First-principles data

compound; case; method; remark; result
reaction Ni(tmeda)Cl2* → Ni(tmeda)Cl* + Cl* on Ni/Si-terminated NiSi(111) precovered with 5.2 Cl per nm²; 1.54 nm² cell, tmeda: tetramethylethylenediamine; harmonic transition-state theory on optB88-vdW//rev-vdW-DF2; "the same calculation in rev-vdW-DF2 missed its lab check on clean surfaces' barriers; the layer rearranges into a higher form than its reference, and a lower one may exist; the search may have missed a lower arrangement of the layer; any barrier to entering the layer is left out; may be too fast, as any rise to the separated fragments isn't counted"; log10 of the reaction probability per collision from the gas (300 °C, if the layer doesn't block it) 0.0
dissociation of adsorbed Al(CH₃)₂Cl into adsorbed Al(CH₃)₂ and Cl on Al/Ir-terminated IrAl(110) with 3.9 preadsorbed Al atoms per nm²; 1.02 nm² cell; harmonic transition-state theory on r2SCAN+rVV10//rev-vdW-DF2; "the same calculation in rev-vdW-DF2 missed its lab check on clean surfaces' barriers; may be too fast, as any rise to the separated fragments isn't counted"; log10 of the reaction probability per collision from the gas (300 °C) 0.0
the reaction HCOOH* → COOH* + H* on Ir(111) precovered with 2.9 CH2CHCH2 per nm²; 1.03 nm² cell; harmonic transition-state theory on optB88-vdW//rev-vdW-DF2; "the same calculation in rev-vdW-DF2 missed its lab check on clean surfaces' barriers; any barrier to entering the layer is left out"; log10 of the reaction probability per collision from the gas (300 °C, if the layer doesn't block it) -5.4
reaction Rh(cod)(Cp)* → Rh(Cp)* + cod* on Rh(211) precovered with 1.1 (Cp) per nm²; 1.78 nm² cell, cod: 1,5-cyclooctadiene; harmonic transition-state theory on optB88-vdW//rev-vdW-DF2; "the same calculation in rev-vdW-DF2 missed its lab check on clean surfaces' barriers; DFT didn't follow the whole path; may be too fast, as any rise to the separated fragments isn't counted"; log10 of the reaction probability per collision from the gas (300 °C, if the layer doesn't block it) 0.0
the reaction CoCl2* → CoCl* + Cl* on Al/Co-terminated CoAl(110) precovered with 5.5 C2H5 per nm²; 0.91 nm² cell; harmonic transition-state theory on rev-vdW-DF2; "this method missed its lab check on clean surfaces' barriers; the saddle has no imaginary mode on a rigid slab; the layer rearranges into a higher form than its reference, and a lower one may exist; the search may have missed a lower arrangement of the layer"; log10 of the reaction probability per collision from the gas (300 °C, if the layer doesn't block it) 0.0
reaction Ru(C2H5)Cp(CO)2* → Ru(C2H5)Cp(CO)* + CO* on Ru(0001) precovered with 7.5 NH per nm²; 1.59 nm² cell; harmonic transition-state theory on RPBE//rev-vdW-DF2; "the layer has a lower arrangement that the search missed; may be too fast, as any rise to the separated fragments isn't counted"; log10 of the reaction probability per collision from the gas (300 °C, if the layer doesn't block it) -17.8
dissociation of adsorbed MoCl₅ into adsorbed MoCl₄ and Cl on Cl-precovered Mo(321) (7.2 Cl atoms per nm²); 1.11 nm² cell; harmonic transition-state theory on RPBE//rev-vdW-DF2; "the barrier may be too high, as the path starts above the reactants' lowest state; the layer rearranges into a higher form than its reference, and a lower one may exist; any barrier to entering the layer is left out; no saddle was found on the path"; log10 of the reaction probability per collision from the gas (300 °C, if the layer doesn't block it) -15.8
elementary step Cu(acac)2(ads) → Cu(CH₃C(O)CHC(CH₂)O)(acac)(ads) + H(ads) on the Al-terminated (001) surface of θ-CuAl₂ precovered with 2.7 CH₃CH(CH₂)CH₃ per nm²; 1.83 nm² cell, acac: acetylacetonate; harmonic transition-state theory on RPBE//rev-vdW-DF2; "the surface itself rearranges; the layer rearranges into a higher form than its reference, and a lower one may exist; the search may have missed a lower arrangement of the layer; may be too fast, as any rise to the separated fragments isn't counted"; log10 of the reaction probability per collision from the gas (300 °C, if the layer doesn't block it) -17.0
surface reaction SiHCl₃* → SiCl₃* + H* on the (100) face of δ-Ni₂Si (lattice axes ordered b < a < c) with Ni termination and 22.9 preadsorbed Ni per nm²; 1.05 nm² cell; harmonic transition-state theory on rev-vdW-DF2; "this method missed its lab check on clean surfaces' barriers; the saddle is mainly another motion than the bond's breaking; may be too fast, as any rise to the separated fragments isn't counted"; log10 of the reaction probability per collision from the gas (300 °C) 0.0
the reaction MoO2Br2* → MoOBr2* + O* on Si-terminated Mo3Si(110) precovered with 7.4 Br per nm²; 1.35 nm² cell; harmonic transition-state theory on RPBE//rev-vdW-DF2; "the layer rearranges into a higher form than its reference, and a lower one may exist; any barrier to entering the layer is left out; no saddle, and the path may rise further; may be too fast, as any rise to the separated fragments isn't counted"; log10 of the reaction probability per collision from the gas (300 °C, if the layer doesn't block it) -33.5
splitting of surface-bound SiH₃CH₃ into adsorbed SiH₂CH₃ and one hydrogen adatom on the silicon-terminated (101̄2) face of NbSi₂ precovered with 5.2 iodine atoms per square nanometer; 1.53 nm² cell; harmonic transition-state theory on RPBE//rev-vdW-DF2; "the surface itself rearranges; the layer rearranges into a higher form than its reference, and a lower one may exist; any barrier to entering the layer is left out"; log10 of the reaction probability per collision from the gas (300 °C, if the layer doesn't block it) -8.0
reaction Al(C₂H₅)₃* → Al(C₂H₅)₂* + C₂H₅* on the Al/Ni termination of NiAl(110) precovered by iPr-amd at 1.2 per nm²; 1.64 nm² cell, iPr-amd: N,N'-diisopropylacetamidinate; harmonic transition-state theory on RPBE//rev-vdW-DF2; "an earlier saddle may be higher; may be too fast, as any rise to the separated fragments isn't counted"; log10 of the reaction probability per collision from the gas (300 °C, if the layer doesn't block it) -29.3
reaction Sc(Me-amd)Cp2* → Sc(Me-amd)(Cp)* + (Cp)* on Al/Sc-terminated Al3Sc(111) precovered with 6.9 CH3 per nm²; 2.03 nm² cell, Me-amd: N,N'-dimethylacetamidinate; harmonic transition-state theory on RPBE//rev-vdW-DF2; "only an estimate, as no saddle converged; may be too fast, as any rise to the separated fragments isn't counted"; log10 of the reaction probability per collision from the gas (300 °C, if the layer doesn't block it) -38.8
surface reaction SiH₂I₂* → SiH₂I* + I* on CsCl-type RuSi (110), Ru/Si-terminated, carrying 7.2 Cl per nm² beforehand; 0.97 nm² cell; harmonic transition-state theory on RPBE//rev-vdW-DF2; "the surface itself rearranges; any barrier to entering the layer is left out; only an estimate, as no saddle converged"; log10 of the reaction probability per collision from the gas (300 °C, if the layer doesn't block it) -19.0
elementary step MoCl₅* → MoCl₄* + Cl* on Si-terminated MoSi₂(112) (tetragonal phase) at an initial Cl* coverage of 4.8 nm⁻²; 1.24 nm² cell; harmonic transition-state theory on rev-vdW-DF2; "this method missed its lab check on clean surfaces' barriers; the surface itself rearranges; the layer rearranges into a higher form than its reference, and a lower one may exist; may be too fast, as any rise to the separated fragments isn't counted"; log10 of the reaction probability per collision from the gas (300 °C, if the layer doesn't block it) -0.3